Simulation summary

compound  space group  system  functional  remark  result
an isolated pair of neutral Ca and Xe atoms  -  lowest electronic state found, relative to the separate atoms  scalar-relativistic r2SCAN  not checked against measurements  pair interaction energy at an interatomic distance of 2 Å 7.601 eV; pair interaction energy at an interatomic distance of 2.2 Å 4.067 eV; pair interaction energy at an interatomic distance of 2.4 Å 2.212 eV; pair interaction energy at an interatomic distance of 2.6 Å 1.247 eV; pair interaction energy at an interatomic distance of 2.8 Å 0.741 eV; pair interaction energy at an interatomic distance of 3 Å 0.466 eV
Cd–Re pair (neutral atoms, isolated)  -  lowest-energy electronic solution found  scalar-relativistic r2SCAN  -  highest occupied one-electron energy level at an internuclear separation of 2.6 Å -4.11 eV; highest occupied one-electron energy level at an internuclear separation of 2.8 Å -4.21 eV
hydroxyl-terminated wurtzite ZnO(0001) with bridging OH at a surface density of 5.6 nm⁻²  -  C atom (in C6H18N3Zr; bonded to 3 H and N; one of 6 alike) of the adsorbed product of the step O-H* + Zr(NMe2)4 → O-Zr(NMe2)3* + HNMe2, surface concentration Γ = 0.92 nm⁻²  HSE06 ΔSCF on r2SCAN+rVV10 geometries  its lab check passed, but had no case like this; the slab has an unscreened polarization field; the slab's own field lowers the top's lines by roughly 0.2 eV against the substrate's; the product may have lower forms  EB(C 1s) (adsorbate-free surface E_vac = 0, calibrated to one experimental line) 288.67 eV
cubic yttrium sesquioxide  Ia-3, no. 206  titanium atom occupying an yttrium lattice site, charge +1, on the Y site with 6 O at 2.28 Å, atom: O with 1 Ti at 2.03 Å and 3 Y at 2.32 to 2.37 Å, 2.0 Å from the defect  PBEsol ΔSCF on r2SCAN geometries  such values missed their lab check  O 1s binding energy shift with respect to the pristine bulk 0.35 eV